First-principles data

Compound; Space group; Case; Functional; Remark; Result
FeRu5Sc6; Immm; neutral antisite Fe on the Ru sublattice (site 3 of 3), 24-atom cell; DFT (PBEsol); -; "DOS within ~0.4 eV of EF 1.026 states/eV per atom; spin polarization P close to the Fermi level -42.57 %; M_tot per cell 5.104 μB; maximum site-projected spin moment 1.750 μB"
BaAu3Si; P21/m; As substituting for Si, 1 in 6; DFT (PBEsol); -; DOS within ~0.4 eV of EF 0.372 states/eV per atom
Cu5Ni2Pt; Pbam; -; TM; -; DOS within ~0.4 eV of EF 0.807 states/eV per atom
NiZrSi; P4/nmm; Al replacing Ni, 1 in 8; HSE06 hybrid DFT; -; DOS within ~0.4 eV of EF 0.344 states/eV per atom
CuAu2Pd5; I4/mmm; Pt replacing Au, 25% Pt; HISS; doubtful: the k-mesh, or the interpolation on it, may be too coarse; DOS within ~0.4 eV of EF 0.619 states/eV per atom
Fe2P-type Pt2Ge; P-62m; -; DFT (PBEsol); -; "DOS within ~0.4 eV of EF 0.234 states/eV per atom; shear modulus (VRH average) 41.51 GPa; E_VRH 116.7 GPa; C11 253.3 GPa; C12 193.1 GPa; C13 190.6 GPa"
RuCuAl4; P4/nbm; -; rev-vdW-DF2; -; DOS within ~0.4 eV of EF 0.432 states/eV per atom
Ni3PdCa2As4; P-4m2; neutral Ca-site vacancy, 30-atom cell; r2SCAN meta-GGA; -; DOS within ~0.4 eV of EF 0.578 states/eV per atom
Mo14TaZr; Cmmm; neutral He interstitial, 32-atom cell; r2SCAN meta-GGA; -; DOS within ~0.4 eV of EF 0.535 states/eV per atom
Sc2AsTe; R-3m; Se replacing Te, 1 in 7; MS-PBEl; -; DOS within ~0.4 eV of EF 0.425 states/eV per atom
Pd3In7; Im-3m; As substituting for Pd, 1 in 12; r2SCAN+D3(BJ); doubtful; DOS within ~0.4 eV of EF 0.245 states/eV per atom
W4Os8Ga3Sn; I4/mmm; -; r2SCAN meta-GGA; -; DOS within ~0.4 eV of EF 0.676 states/eV per atom
NiCu2Al; P4/mmm; Zn substituting for Al, 25% Zn; DFT-LDA; -; DOS within ~0.4 eV of EF 0.374 states/eV per atom
2Ha-tantalum diselenide; -; Zr replacing Ta, 12.5% Zr; HSE06+D3(BJ); doubtful: the cells may differ in a second way, such as a distortion that only some of them made, so their differences needn't come from the stated change; DOS within ~0.4 eV of EF 0.379 states/eV per atom
Hf3NbAl2C2; P3m1; neutral C interstitial, 32-atom cell; optB88-vdW; -; DOS within ~0.4 eV of EF 0.372 states/eV per atom
Co2Ag3Cu2; Cm; -; r2SCAN meta-GGA; -; "DOS within ~0.4 eV of EF 0.532 states/eV per atom; spin polarization P close to the Fermi level -50.84 %; maximum site-projected spin moment 2.004 μB"
Zn2WTi3; P4/mmm; Au replacing Zn, 1 in 8; DFT-LDA; -; DOS within ~0.4 eV of EF 0.920 states/eV per atom
Ti5Sc3N8; R-3m; O replacing N (next to 3 Sc and 3 Ti), 12.5% O; LDA+U; -; DOS within ~0.4 eV of EF 0.369 states/eV per atom
Sc7Mg7P2Se12; P1; far pair; mBEEF; -; DOS within ~0.4 eV of EF 0.482 states/eV per atom
Pd2CaPAs; I4mm; Bi replacing As, 1 in 9; MS1; -; DOS within ~0.4 eV of EF 0.396 states/eV per atom
Hf3Se2Te4; P3m1; -; DFT-LDA; doubtful; DOS within ~0.4 eV of EF 0.239 states/eV per atom
MoAl5; P6322; Pt substituting for Al (site 1 of 3), 1 in 30; HSEsol; -; DOS within ~0.4 eV of EF 0.230 states/eV per atom
YZr5Zn6; Immm; -; r2SCAN meta-GGA; -; DOS within ~0.4 eV of EF 0.648 states/eV per atom
Sn5Se7; C2/m; Bi replacing Sn (site 3 of 3), 6.67% Bi; DFT (PBEsol); -; DOS within ~0.4 eV of EF 0.335 states/eV per atom
Ca3Cu2Ni2As4; P-3m1; neutral Cu vacancy, 33-atom cell; HSE06 hybrid DFT; -; DOS within ~0.4 eV of EF 0.326 states/eV per atom
Hf2Ta3Ge4; P21/c; Zn substituting for Ge (next to 1 Ge, 4 Hf and 4 Ta), 1 in 16; HSE06 hybrid DFT; -; DOS within ~0.4 eV of EF 0.243 states/eV per atom
Zn2Ag5Ca2; P4/mmm; -; r2SCAN meta-GGA; -; DOS within ~0.4 eV of EF 0.366 states/eV per atom
LiNbO3-type ReLiO3; -; neutral antisite Re on the Li sublattice, 40-atom cell; r2SCAN meta-GGA; -; DOS within ~0.4 eV of EF 0.452 states/eV per atom
TlTe; C2/c; Cd substituting for Tl, 1 in 16; r2SCAN meta-GGA; doubtful; DOS within ~0.4 eV of EF 0.175 states/eV per atom
Ag3Sc2Mg2; R-3m; -; r2SCAN+SOC; -; DOS within ~0.4 eV of EF 0.554 states/eV per atom
La2YSn; P4/mmm; -; DFT (PBEsol); -; DOS within ~0.4 eV of EF 1.187 states/eV per atom
ordered Ga0.7Al0.3; P-1; neutral Ga-site vacancy (site 2 of 4), 30-atom cell; HISS; -; DOS within ~0.4 eV of EF 0.336 states/eV per atom